Simulation summary

formula & symmetry & theory & remark & result & experiment \\
\hline
YTaO4 & P21 & PBEsol & - & calculated largest eigenvalue gap in the neighborhood of the Fermi level 3.063 eV; calculated electronic gap between occupied and empty levels 3.063 eV & YTaO4 (phase not stated): optical gap 5.0 eV (luminescence excitation spectrum) \\
monoclinic MoCrSi2 & P21 & SevenNet-0 (machine-learned potential) & without LO-TO splitting & highest optical phonon frequency at Γ 336 cm^-1 & - \\